Simulation summary

According to r2SCAN+rVV10, tetragonal CsK3H4 (I4/mmm, no. 139) has a mean Bader charge (Cs) of 0.73 e, a mean Bader charge (K) of 0.79 e and a mean Bader charge (H) of -0.78 e.
At the r2SCAN+U shifted to the HSE06 gap level, orthorhombic CoO2 (Pnma, no. 62) shows a refractive index at 589 nm (along a) of 4.10, a refractive index at 589 nm (along b) of 3.78 and a refractive index at 589 nm (along c) of 4.13.
At the DFT (r2SCAN) level, the 119Sn Mössbauer spectrum of triclinic Y2Sn3 (P-1, no. 2) shows a mean isomer shift against CaSnO3 or SnO2 of 2.07 mm/s.
At the r2SCAN+rVV10 level, trigonal ZrVAt6 (P-31m, no. 162) shows a net moment of 0.00 μB/atom.
At the DFT (r2SCAN) level, tetragonal Pd2CuIn (I4/mmm, no. 139) shows a reflectance (450 nm) of 53 %, a reflectance (550 nm) of 57 %, a reflectance (633 nm) of 59 % and a reflectance (650 nm) of 60 %.
At the DFT (r2SCAN) level, monoclinic Ba2YAg5S6 (C2/m, no. 12) shows an elastic constant (C44) of 15.8 GPa, an elastic constant (C55) of 23.4 GPa, an elastic constant (C66) of 29.2 GPa, an elastic constant (C15) of 7.8 GPa, an elastic constant (C25) of -1.1 GPa and an elastic constant (C35) of 13.2 GPa.
At the r2SCAN+rVV10 level, orthorhombic Cs8P2S (Immm, no. 71) shows a mean electron mass of 0.42 m_e.
At the r2SCAN+rVV10 level, tetragonal Li2TlInTe4 (I-4, no. 82) shows an electron density of states mass of 0.78 m_e, an effective density of conduction states at 300 K of 1.7e+19 per cm³, a distance to the next conduction band of 0.85 eV, a hole mass of 0.71 m_e, a hole density of states mass of 1.0 m_e and an effective density of valence states at 300 K of 2.6e+19 per cm³.
According to r2SCAN + SOC, triclinic C12H13NO5 (P-1, no. 2) has a valence spin splitting of 0.00 meV, a valence spin splitting coefficient α of 0.00 eV Å, a conduction spin splitting of 0.00 meV and a conduction spin splitting coefficient α of 0.00 eV Å.
At the DFT (r2SCAN) level, orthorhombic Zr6TiZn5 (Cmmm, no. 65) shows a net moment of 0.00 μB/atom.
According to DFT (r2SCAN), tetragonal YMg2Ga (P4/mmm, no. 123) has a states at the Fermi level per eV per atom of its element (Y 4d) of 0.87, a states at the Fermi level per eV per atom of its element (Ga 4s) of 0.009 and a states at the Fermi level per eV per atom of its element (Ga 4p) of 0.52.
According to r2SCAN+rVV10, triclinic C9H10BrNO4S (P-1, no. 2) has a bulk over shear modulus of 2.79, a longitudinal sound speed of 3.13 km/s, a transverse sound speed of 1.54 km/s, a mean sound speed of 1.73 km/s, a Debye temperature of 236 K and a minimum lattice thermal conductivity of 0.72 W/(m K).